DFT results

Crystal; Symmetry; Case; Method; Remark; Result
Rh(cyclo[C(CHCH3)CHCHCHCH])(cod) adsorbed on Rh(211); -; cod: 1,5-cyclooctadiene; rev-vdW-DF2; "a bond is so stretched that an adsorbate may be little more than its pieces; an adsorbate's ring lies on the surface, and has nearly left its metal; some starts fell apart, so it may be short-lived"; "shortest Rh(adsorbate)–Rh(surface) bond length 2.56 Å; shortest adsorbate-to-substrate C–Rh bond distance 2.13 Å; longest C-C bond length in the adsorbate 1.55 Å; adsorbate Rh–H bond length 1.98 Å; adsorbate Rh–C bond length 2.11 Å"
amorphous HfO2 with 6.7 F per nm²; -; "O atom (bonded to H and O, and to Hf of the surface; donating an H bond to F; one of 2 alike) of intact adsorbed H2O2, coverage 0.84 per nm²"; HSE06 ΔSCF on r2SCAN+rVV10 geometries; "its lab check passed, but had no case like this; one small patch, and a learned potential made the glass; the surface is metastable, as it has a lower form; a bond of the surface opens; less sure, as electrons probably drifted into a level that the hole pulls down"; "O 1s core ionization energy (relative to the vacuum level of the surface with no adsorbate, calibrated using one experimental peak) 540.92 eV; O 1s BE shift from the substrate signal 5.29 eV"
α-cristobalite SiO₂(101) with a single-silanol surface concentration of 4.9 × 10¹⁴ cm⁻²; -; reaction O-H* + BCl3 + H2O → O-BCl2* + HCl + H2O (first ligand exchange), lateral cell size 1.63 nm²; transition-state theory on HSE06-D3(BJ)//r2SCAN+rVV10; "r2SCAN+rVV10 missed its lab check on barriers; the products lie above the transition state"; "decimal log of the rate constant in s⁻¹ for passing the barrier from an intermediate at 100 °C 7.1; decimal log of the rate constant in s⁻¹ for passing the barrier from an intermediate at 200 °C 8.6; decimal log of the rate constant in s⁻¹ for passing the barrier from an intermediate at 300 °C 9.6; decimal log of the rate constant in s⁻¹ for passing the barrier from an intermediate at 400 °C 10.2"
subsurface interstitial F under the Co/Si-terminated CoSi2(110) surface; -; the most weakly bound atom of an adsorbed layer of 9.9 F atoms/nm² (8 per cell), with the others left on the surface, most stable site up to 2.15 Å deep; rev-vdW-DF2; the layer reconstructs the surface, and other reconstructions may be lower; "ν_min(F) (lowest of 3 modes, fixed host) 163 cm⁻¹; middle of the three vibrational frequencies of F (host atoms fixed) 272 cm⁻¹; highest of the three vibrational frequencies of F (host atoms fixed) 434 cm⁻¹"
HfSiO4; I41/amd; B on Si's site next to F on O's site, charge +1, spin 1/2, about Cs symmetry, nucleus: O with 1 Si at 1.63 Å and 2 Hf at 2.09 to 2.34 Å, 2.85 Å from the atom with the most spin, mean of 2 alike; HSE06; -; "oxygen-17 hyperfine interaction tensor eigenvalue closest to zero 0.22 MHz; ¹⁷O principal hyperfine coupling constant (middle by magnitude) 0.31 MHz; largest-magnitude principal value of the ¹⁷O hyperfine tensor -10.6 MHz; A_iso^core(¹⁷O) 2.78 MHz"
alpha-Al₂O₃; R-3c, rhombohedral; substitutional Na on the Al site, charge 0, spin 1, about C1 symmetry, nucleus: O with 3 Al at 1.87 to 1.96 Å and 1 Na at 2.11 Å, with the most spin, mean of 2 alike; r2SCAN on HSE06 geometries; -; "e²qQ/h for ¹⁷O -8.94 MHz; Voronoi atomic spin population ρ 0.563 electrons"
MoP; P-6m2; C trapped at a vacancy of Mo; PBEsol on rescaled r2SCAN geometries; not checked against measurements; "log₁₀(N_vac/N_host) for a trapped C fraction of 0.5 at T = 100 °C -22.8; log₁₀(N_vac/N_host) for a trapped C fraction of 0.5 at T = 400 °C -12.7; log₁₀(N_vac/N_host) for a trapped C fraction of 0.5 at T = 800 °C -8.1"
AlN(10-10), with one NH2 on each top Al and one H on each top N; -; "reaction N-AlH2(NMe3)* + NH3 → N-AlH(NH2)(NMe3)* + H2 (co-reactant's ligand exchange; following N-H* + AlH3(NMe3) → N-AlH2(NMe3)* + H2; the grafted Al is bonded to one N and two NH2 of the surface), 0.93 nm² cell"; r2SCAN+rVV10; other bonds change too; d_Al–N (newly formed bond, final state) 1.85 Å
beta-Ga₂O₃; -; pair made of substitutional Li on the Ga site and H at an interstitial site, charge -1, on the Ga site with 4 O at 1.84 to 1.87 Å, atom: O with 2 Ga at 1.78 to 1.84 Å and 1 Li at 1.82 Å, 1.8 Å from the defect; PBEsol ΔSCF on r2SCAN geometries; such values missed their lab check; "O 1s XPS chemical shift vs. the equivalent site in the defect-free crystal -1.62 eV; O 1s core-level binding energy shift relative to the average over O sites in the perfect crystal -1.51 eV"
near-interface O vacancy with added NH, for a-Al₂O₃ on a-InGaZnO₄; -; 0.7 Å into the a-InGaZnO₄ from interface 2; TASK; "one site in one model; a metastable level in HSE06; the glass itself may hold the carrier; the passivant doesn't stay bonded at the defect; includes a wider rearrangement of the stack; an unsure charge correction; the same calculation in HSE06 missed its lab check"; (+6/+4) charge transition level above the a-InGaZnO₄ VBM 0.31 eV
uncovered (100) face of Si₀.₅Ge₀.₅, reconstructed into asymmetric dimers with primitive (2×2) periodicity; -; Si atom (bonded to 3 C and N) of intact adsorbed SiMe3(NMe2), θ = 0.82 nm⁻²; r2SCAN on r2SCAN+rVV10 geometries; one random arrangement of the alloy; "net Bader charge of the silicon atom in the ground state 2.83 e; atoms-in-molecules (AIM) charge on Si with the core vacancy present and its charge counted 1.96 e; gain in QTAIM electron population of the adsorbate due to the core hole (exaggerates the charge transfer) 0.16"
normal Al-O bond near the interface of a-Al₂O₃ on a MoS₂ monolayer; -; 2.1 Å into the amorphous Al2O3 from interface 1, total charge 0, reaction: Al-O + H2 → Al-H + H-O; RPBE; "one path at one site in one model; may include a change elsewhere in the stack; the end differs between HSE06 and r2SCAN; not checked against measurements"; E_FS relative to neutral site + H₂(g) 2.37 eV